Within r²SCAN+rVV10, BiInSe$_{2}$ (P2$_{1}$/m) (orbitals: Bi In Se) is found to have an energy cost of exfoliation per unit area (ΔE$_{exf}$) of 35.4 meV/Å², a Bi s-projected share of the highest occupied states of the isolated monolayer of 3 %, a proportion of bismuth p states at the top of the valence band of a free-standing single layer of 3 %, an In s-projected share of the highest occupied states of the isolated monolayer of 32 %, a proportion of indium p states at the top of the valence band of a free-standing single layer of 7 % and a Se s-projected share of the highest occupied states of the isolated monolayer of 1 %.
the Y$_{6}$MoSb$_{2}$(10$\bar{1}$0) surface (P$\bar{6}$2m) was studied in DFT-r2SCAN, where its workfunction equals 2.92 eV.
Within DFT-HSE06, Mg$_{2}$CdZnTe$_{4}$ (I$\bar{4}$) is found to have a calculated minimum direct energy gap of 2.53 eV.
Within DFT-r2SCAN, LiMoO$_{2}$ (P$\bar{1}$) is found to have a bulk modulus B of 166 GPa.
Within DFT-r2SCAN, Ag$_{5}$Fe$_{4}$Ga$_{3}$Se$_{12}$ (C2) is found to have a ΔE$_{f}$ of -0.41 eV per atom.
Within DFT-r2SCAN, the (01-12) surface of Mg2Ni3Cu (R-3m) (no spin) is found to have a γ$_{surf}$ of 1.75 J m⁻².
Within DFT-r2SCAN, Pb4Mg2Nb3SbO20 (Pc) is found to have a volume per atom of 12.2 Å³ per atom.
Within r²SCAN+rVV10, the stannite Cu$_{2}$HgSiTe$_{4}$(001) surface (I$\bar{4}$2m) is found to have a γ$_{surf}$ of 0.45 J m⁻².
Within r²SCAN+U, quadruple perovskite SrCu$_{3}$Ti$_{4}$O$_{12}$ is found to have a bulk modulus B of 224 GPa.
Nb$_{2}$S (P4/nmm) was studied in DFT-r2SCAN, where its volumetric mass density equals 6.83 g/cc, its decomposition energy (negative if stable) equals 28 meV per atom, its crystal binding energy relative to isolated atoms equals 6.04 eV per atom and its total DOS at the Fermi energy equals 0.70 per eV per atom.
In the lab, MgSe (phase not stated) shows a cohesive energy of 662 kJ/mol (heats of formation). In the lab, MgSe (rock salt, Fm-3m) shows a density of 4.21 g/cm³. zinc-blende MgSe was studied in DFT-r2SCAN, where its volumetric mass density equals 3.27 g/cc, its decomposition energy (negative if stable) equals 5 meV per atom and its crystal binding energy relative to isolated atoms equals 3.59 eV per atom.
K$_{3}$Sr$_{2}$Ca$_{2}$Bi$_{3}$F$_{20}$ (Cmmm) was studied in DFT-r2SCAN, where its volume per atom equals 15.6 Å³ per atom.